Simulation summary

* gas-phase dissociative ionization e⁻ + Ga(C5Me5)Me → GaMe + C5Me5⁺ + 2 e⁻: PBE0-D3(BJ)//ωB97X-D3(BJ) (remark: not checked against measurements) thermochemical threshold energy at 0 K 7.80 eV
* reaction IrCp(CO)2* → Ir(CO)2* + (Cp)* on Al/Ir-terminated IrAl(110): rev-vdW-DF2 (remark: this method missed its lab check; DFT didn't follow the whole path) activation barrier from the adsorbed reactant 0.52 eV, energy of the transition state relative to the gas-phase reactant -2.34 eV
* Sc₃Ni₄Ge₄ (space group Immm, No. 71), relaxed using the r2SCAN functional, a the shortest axis and c the longest: LAK ballistic conductance per area (across the (001) plane) 0.282 ×10¹⁵ S/m², ballistic conductance per area (across the (100) plane) 0.377 ×10¹⁵ S/m², ballistic conductance per area (across the (010) plane) 0.240 ×10¹⁵ S/m², ballistic conductance per area (across the (110) plane) 0.349 ×10¹⁵ S/m², ballistic conductance per area (across the (101) plane) 0.370 ×10¹⁵ S/m², ballistic conductance per area (across the (011) plane) 0.255 ×10¹⁵ S/m²
* a free-standing (111) film of 5 cation layers cut from cubic (fluorite, Fm-3m) CeO2, with 1 NH3 taken up on each face per 51 Å² cell: r2SCAN on r2SCAN+rVV10 geometries (remark: not checked against measurements) surface energy (mean of both faces, relative to the crystal and free NH3 at 0 K) 0.65 J/m², energy relative to the bulk cubic (fluorite, Fm-3m) phase and free NH3 at 0 K 208.2 meV per cation, energy change from the bare film (per NH3 taken up, negative if favorable) -0.602 eV
* LiNbO3-type LiTaO₃, substitutional Al impurity at the Li site (Al_{Li}): DD-RSH-CAM distance from the Al atom to its nearest neighbour, O (charge +2) 1.90 Å, displacement of the Al atom from the lattice site (charge +2) 0.24 Å, distance from the Al atom to its nearest neighbour, O (charge +1) 1.90 Å, displacement of the Al atom from the lattice site (charge +1) 0.25 Å
* gas-phase dissociation GaMeCl2 → GaCl2 + CH3: ωB97M-V//ωB97X-D3(BJ) (remark: not checked against measurements) bond dissociation energy at 0 K 3.21 eV
* aqueous cleavage of the Si-O bond of Si(OSi(OH)3)2F-OSi(OH)3 (a cluster model of SiO2) by HF2⁻, 3 added explicit waters, c(etchant) = 1 mol/L, along the associative path: ωB97M-V/SMD//B3LYP-D4 (remark: this method missed its lab check) Gibbs energy of the product complex relative to the separated reactants (25 °C) 4.5 kJ/mol
* CaAu₂Si₂ (space group I4/mmm, No. 139), crystal structure from r2SCAN: r2SCAN with spin–orbit coupling + Boltzmann transport with a constant relaxation time (remark: the same calculation in r2SCAN missed its lab check on Hall coefficients for a constant mean free path) ordinary weak-field Hall coefficient at 295 K (negative if electron-like) (field along a) 0.162 ×10⁻¹⁰ m³/C, ordinary weak-field Hall coefficient at 295 K (negative if electron-like) (field along c) -0.244 ×10⁻¹⁰ m³/C, ordinary weak-field Hall coefficient at 295 K (negative if electron-like) (averaged over directions) 0.026 ×10⁻¹⁰ m³/C